Computed values

| formula | symmetry | case | method | remark | result |
|---|---|---|---|---|---|
| copper–lanthanum neutral-atom pair in isolation | - | lowest electronic state found, relative to the separate atoms | scalar-relativistic MP2 | not checked against measurements; less sure, as one determinant describes the pair poorly | potential energy of interaction with the atoms 1.2 Å apart 60.27 eV; potential energy of interaction with the atoms 1.3 Å apart 38.12 eV; potential energy of interaction with the atoms 1.4 Å apart 23.85 eV; potential energy of interaction with the atoms 1.5 Å apart 14.63 eV; potential energy of interaction with the atoms 1.6 Å apart 8.757 eV; potential energy of interaction with the atoms 1.8 Å apart 2.815 eV |
| hydrogen-covered silicon (110) | - | band of the Ge-H stretch of GeH bonded to Ge and two Si (2 modes per cell) at the reacting site before the step H* + H* → H2(g) (at two bonded surface atoms (Ge-H and Ge-H)), 1.3 nm² cell | PBEsol | not checked against measurements; rough, from few k-points | IIR per cell (in-plane, x + y) 270 km/mol |
| α-cristobalite SiO2(101) with 4.9 single silanols per nm² | - | C atom (in C8H12Ir; bonded to H, 2 C and Ir; one of 4 alike) of the adsorbed product of the step O-H* + Ir(EtCp)(cod) → O-Ir(cod)* + EtCpH (cod = 1,5-cyclooctadiene), coverage 0.61 per nm² | r2SCAN ΔSCF on r2SCAN+rVV10 geometries | not checked against measurements; the product may have lower forms | core-level C 1s binding-energy shift (relative to C bonded to H, 2 C and Ir in gaseous Ir(EtCp)(cod), 1.43, 1.44 and 2.23 Å from its heavy neighbours) -0.03 eV; initial-state part of the C 1s shift (relative to C bonded to H, 2 C and Ir in gaseous Ir(EtCp)(cod), 1.43, 1.44 and 2.23 Å from its heavy neighbours) 0.29 eV; final-state (screening) part of the C 1s shift (relative to C bonded to H, 2 C and Ir in gaseous Ir(EtCp)(cod), 1.43, 1.44 and 2.23 Å from its heavy neighbours) -0.32 eV |
| HCHO adsorbed on Mo(321) | - | - | optB88-vdW//rev-vdW-DF2 | the same calculation in rev-vdW-DF2 missed its lab check on binding energies | adsorption Gibbs free energy ΔG_ads(T, p) at T = 200 °C and p = 10 Pa, harmonic approximation -1.19 eV; adsorption Gibbs free energy ΔG_ads(T, p) at T = 300 °C and p = 10 Pa, harmonic approximation -0.93 eV; adsorption Gibbs free energy ΔG_ads(T, p) at T = 400 °C and p = 10 Pa, harmonic approximation -0.67 eV |
| reaction Ru(dmbd)(CO)3* → Ru(CO)3* + dmbd* on Ru(0001) precovered with 7.5 NH per nm² | - | 1.59 nm² cell, dmbd: 2,3-dimethylbutadiene | r2SCAN+rVV10//rev-vdW-DF2 | the same calculation in rev-vdW-DF2 missed its lab check on clean surfaces' barriers; a lower path may have been missed; only an estimate, as no saddle converged | forward activation barrier from the adsorbed reactant 1.46 eV; transition-state energy relative to the gas-phase reactant -2.18 eV |
| bare, unpassivated (110) NiAl | - | F atom (bonded to Si; one of 2 alike) of intact adsorbed SiF2, coverage 1.08 per nm² | PBEsol ΔSCF on r2SCAN+rVV10 geometries | not checked against measurements | F 1s BE shift (after adding the work function of the surface without adsorbates, reference: F attached to Si in SiF₂ vapor) -2.89 eV |
| a-InGaZnO₄ cooled at a rate of 3 × 10¹² K/s | - | Zn atom (bonded to 4 O; 3.04 Å from the defect) at interstitial H (charge -1; as H on metal; nearest metals In at 1.9 Å, In at 2.0 Å, Ga at 2.7 Å, Ga at 2.8 Å and Zn at 3.0 Å) | r2SCAN | not checked against measurements; a learned potential made the glass; usually not the lowest form at this charge; without the cell's charged background, about 0.2 eV higher per unit of positive charge; with the core hole its sign may differ | initial-state ΔBE(Zn 1s) vs. the Zn mean in the defect-free film -0.12 eV; ΔEB(Zn 1s, initial state) with respect to the same site in the defect-free cell -0.08 eV |
| amorphous Ga-Zn oxide (Ga:Zn = 1:5) | - | Zn atom (bonded to 4 O; 3.24 Å from the defect) at interstitial H (charge -1; as H on metal; nearest metals Zn at 1.6 Å, Zn at 1.7 Å, Zn at 3.2 Å, Zn at 3.2 Å and Zn at 3.2 Å) | HSE06 on r2SCAN geometries | such values missed their lab check; a learned potential made the glass; usually not the lowest form at this charge | C_Q (e²qQ/h) of ⁶⁷Zn -25.8 MHz |
| CsCl-type LaTl | - | r2SCAN structure | r2SCAN | - | product of bulk resistivity and electron mean free path, ρ₀λ, for constant mean free path 24.5 ×10⁻¹⁶ Ω m² |
| gas-phase dissociative ionization e⁻ + GaCl(NEt2) → GaCl⁺ + NEt2 + 2 e⁻ | - | - | PBE0-D3(BJ)//ωB97X-D3(BJ) | not checked against measurements | thermochemical onset at 0 K 10.62 eV |
| diamond-cubic germanium | Fd3̄m | substitutional Sn impurity (Sn_{Ge}), neutral, 1e20 defects/cm³, 300 K, relaxation-time approximation | r2SCAN + T-matrix and Boltzmann transport | this method missed its lab check | upper cutoff frequency for 50% of the cumulative phonon thermal conductivity 1.3 THz; phonon mean-free-path threshold below which 50% of heat conduction occurs 540 nm |
| CH₃O* adlayer on Mo–Si-terminated tetragonal MoSi₂(110) | - | 1.25 nm² cell | rev-vdW-DF2 | not checked against measurements; the surface itself rearranges; may be far too high, as forms that rebuild the surface were set aside | adlayer energy of formation normalized per adsorbate, 12.0 adsorbates per nm², reference gases CH₄, H₂O and H₂ 0.97 eV |
| c-boron nitride | - | Mg substitutional on B (Mg_{B}), charge -1, atom: N with 3 B at 1.50 Å and 1 Mg at 1.82 Å, 1.8 Å from the defect | HSE06 ΔSCF on r2SCAN geometries | such values missed their lab check | N 1s core-electron binding energy shift (ΔCEBE) relative to the pristine lattice -2.09 eV |
| 180° ferroelectric domain wall lying in the (101̄0) plane of wurtzite Al₀.₆₆₇Yb₀.₃₃₃N | - | the zigzag inversion boundary IDB*, one random arrangement of 216 sites | LDA on r2SCAN+rVV10 geometries | not checked against measurements | DW energy 154 mJ/m²; average domain wall migration barrier per unit area for a one-step advance of a flat wall 350 mJ/m² |
| polar o-phase of HfO₂ (Pca2₁) | - | (001) film at +1% biaxial strain | r2SCAN+rVV10 | not checked against measurements | a 5.283 Å; b-axis length 5.069 Å; cell length c 5.014 Å |
| interstitial metal atom, Ge, in a-SiN:H with hydrogen concentration of 20 at.% | - | Fermi level at mid-gap | PBEsol on r2SCAN geometries | not checked against measurements; the glass is a bond-switching model; no lower charge was tried; the guest binds to a flaw of the glass in some cells | equilibrium charge state 0.00 e |
| SiFI₂/IrSi(011), Si-terminated, axes b < a < c | - | - | rev-vdW-DF2 | this method missed its lab check; some starts fell apart, so it may be short-lived | formation energy (gas-phase reference states: HF, SiH₄, HI, H₂) -4.46 eV |
| Σ3 (111)[11̄0] symmetric tilt CSL boundary in CsCl-type RuAl with Ru substituted by Al | - | substituting for Ru 1.9 Å from the boundary plane, one antisite atom per 0.62 nm² | r2SCAN | not checked against measurements; the antisite atom relaxes over 1 Å off that site | impurity segregation energy with respect to a substitutional lattice site in bulk RuAl (negative if bound) 0.01 eV |
| β-Si3N4 | P63/m | Mn on Si's site, charge -2, spin 5/2, about Cs symmetry, nucleus: Si with 4 N at 1.64 to 1.75 Å, 3.1 Å from the atom with the most spin | DD-PBE0 on HSE06 geometries | - | net unpaired spin inside the atomic Voronoi polyhedron 0.013 electrons |
| In₂O₃ in the amorphous phase | - | O atom (bonded to 3 In; 1.99 Å from the defect) at interstitial H (charge +1; as a hydroxyl; nearest metals In at 2.7 Å, In at 2.8 Å, In at 3.1 Å, In at 3.2 Å and In at 3.2 Å) | r2SCAN | such values missed their lab check; a learned potential made the glass; includes a lasting rearrangement of the glass | C_Q(¹⁷O) 3.51 MHz; asymmetry parameter of the nuclear quadrupole interaction 0.28 |
| W native oxide, modeled as a-WO₃ with 4.1 OH/nm² | - | reaction Ru(tmm)(CO)3 → Ru(tmm)(CO)2* + CO (Ru(tmm)(CO)3 = tricarbonyl(trimethylenemethane)ruthenium) at a full inhibitor layer of (dimethylamino)trimethylsilane (bound by SiMe3(NMe2) + H* → SiC3H9* + C2H7N; 2.7 per nm²), less one molecule per cell,, 1.46 nm² cell | r2SCAN+rVV10 | not checked against measurements; an unconfirmed saddle; one patch of a glass that a learned potential made | transition-state energy relative to the separated reactants 0.98 eV; activation energy from the adsorbed state 1.73 eV; transition-state destabilization by the inhibitor (positive if raised), inhibited minus uninhibited surface at their respective best sites 0.05 eV |
| SiO2 on the polar faces of 4H-SiC (model 2) | - | Si atom (bonded to 4 C at 1.84 to 1.92 Å; 1.8 Å from the defect's centre; 1.3 Å into the 4H-SiC from the interface at the C face (000-1) of 4H-SiC) at a C dangling bond (backed by three Si) (charge 0; spin moment 1 μB; 0.9 Å into the 4H-SiC from the interface at the C face (000-1) of 4H-SiC) in a stack | HSE06 ΔSCF | atoms' shifts narrowly missed their lab check; one small model of the interface; the mean of any spin-split line; the frozen core made Si's shifts 12% too large in test molecules | EB(Si 2p) − ⟨EB⟩(Si 2p inside defect-free 4H-SiC) -0.02 eV |
| the reaction SiH3N(C(CH3)(NCH(CH3)2))(CH(CH3)2)* → iPr-amd* + SiH3* on Ni/Si-terminated NiSi(111) | - | iPr-amd: N,N'-diisopropylacetamidinate | harmonic transition-state theory on optB88-vdW//rev-vdW-DF2 | the same calculation in rev-vdW-DF2 missed its lab check on barriers | log10 of the forward rate constant in s⁻¹ at 200 °C 4.7; log10 of the forward rate constant in s⁻¹ at 300 °C 6.1; log10 of the forward rate constant in s⁻¹ at 400 °C 7.0; log10 of the reverse rate constant in s⁻¹ at 300 °C, per site at unit coverages -7.0; log10 of the reaction probability per gas-surface collision at 300 °C -1.1 |
| θ-aluminum(III) oxide | - | oxygen–aluminum divacancy (V_{O}–V_{Al}), charge 0, spin 1/2, on the Al site with 4 O at a mean 1.77 Å and the O site with 3 Al at a mean 1.83 Å, about Cs symmetry, nucleus: Al with 4 O at 1.73 to 1.80 Å, 3.21 Å from the atom with the most spin | HSE06 | the isotropic part lacks core polarization | principal ²⁷Al hyperfine coupling of smallest magnitude 0.79 MHz; intermediate-magnitude principal component of A(²⁷Al) -0.97 MHz; largest-magnitude principal value of the ²⁷Al hyperfine tensor -1.00 MHz |
| one N atom replacing one O atom in amorphous In-Ga-Zn oxide (In:Ga:Zn atomic ratio 3:1:2) | - | at an O site originally bonded to Zn at 1.94 Å, Ga at 1.95 Å, Zn at 2.06 Å, In at 2.24 Å | HISS | a learned potential made the glass; not checked against measurements, and a related check on crystals missed; a single hole may be bound too weakly; one site in one model; may include the glass's own relaxation | U_eff -1.10 eV |
| HCl on the OH/H-terminated Si₀.₅Ge₀.₅(100) surface (OH on each dimer's Si, H on its Ge, on alternate sides of the row) | - | coverage 0.82 per nm², intact | r2SCAN+rVV10 | not checked against measurements; one random arrangement of the alloy | adsorption energy, negative when adsorption is favourable -0.49 eV |
| CH₃NCH₂(ads) on W(110) | - | - | rev-vdW-DF2 | - | d(C_ads–W_surf), shortest 2.26 Å; d(H_ads–W_surf), shortest 2.06 Å; d(N_ads–W_surf), shortest 2.11 Å; longest intra-adsorbate C-H bond length 1.17 Å; longest intra-adsorbate C-N bond length 1.47 Å |
| gas-phase reaction BiH2(NEt2) → BiH2(NHEt) + C2H4 | - | - | CCSD(T)//PBE0-D3(BJ) | not checked against measurements | ΔH(298 K) of reaction 70.5 kJ mol⁻¹ |
| one Ru adatom on freestanding monolayer h-BN with a ring vacancy of six atoms whose 6 edge atoms each bear one H | - | - | r2SCAN+rVV10 | not checked against measurements; a lower site may be missing; the atom pulls one of the sheet's from its place; a trap on the path costs more to leave; leaving the opening costs more | through-sheet diffusion barrier from where the atom lands 0.38 eV |
| Ga₂O₃ in the amorphous phase | - | O atom (bonded to 3 Ga; 3.96 Å from the defect) at interstitial H (charge -1; as H on metal; nearest metals Ga at 1.6 Å, Ga at 2.0 Å, Ga at 2.7 Å, Ga at 2.8 Å and Ga at 3.2 Å) | r2SCAN | such values missed their lab check; a learned potential made the glass; usually not the lowest form at this charge | C_Q(¹⁷O) 4.80 MHz; asymmetry parameter of the nuclear quadrupole interaction 0.66 |
| 4H-SiC(0001) surface with each topmost Si atom terminated by one H atom | - | etch step (*C)3SiH + HCl(g) → (*C)3SiCl + H2(g) (HCl replacing H), 0.98 nm² cell | r2SCAN+rVV10 | on the hexagonally stacked one of this polytype's two terraces | calculated thin-slab bandgap (before the etch step, surface states included) 2.84 eV; calculated transition-state bandgap of the thin slab with surface states 2.76 eV; calculated post-step slab gap (thin slab, incl. surface states, free of gaseous products) 2.82 eV |
| an isolated pair of neutral Sb and Xe atoms | - | lowest electronic state found, spin-unrestricted | scalar-relativistic r2SCAN | - | net number of unpaired electrons at 2.4 Å 1; net number of unpaired electrons at 2.6 Å 1; net number of unpaired electrons at 2.8 Å 3; net number of unpaired electrons at 3 Å 3; net number of unpaired electrons at 3.25 Å 3; net number of unpaired electrons at 3.5 Å 3 |